First-principles data

At the DFT-PBEsol level, Cs2NaVI6 (space group P-3m1) shows a bulk modulus B of 9 GPa.